Calculated properties

We ran r2SCAN on HSE06 geometries on magnesium at the zirconium position adjacent to silicon at the zirconium position in monoclinic zirconia [P2_1/c] (charge -1, spin 1/2, about C1 symmetry, nucleus: Mg with 7 O at 2.04 to 2.42 Å, part of the defect, 4.79 Å from the atom with the most spin) (remark: this charge is never the stable one; the isotropic part lacks core polarization) and found that its A_iso(²⁵Mg) is -0.08 MHz and its ²⁵Mg axial hyperfine parameter b (A∥ = a + 2b) is -0.10 MHz. We ran DD-PBE0 on HSE06 geometries on N on O's site next to a vacancy of Mg in MgO [Fm-3m] (charge 0, spin 1/2, about Cs symmetry, nucleus: Mg with 5 O at 2.01 to 2.09 Å, 2.82 Å from the atom with the most spin) (remark: this charge is never the stable one; the isotropic part lacks core polarization) and found that its A_iso(²⁵Mg) is -0.03 MHz and its ²⁵Mg axial hyperfine parameter b (A∥ = a + 2b) is -0.28 MHz.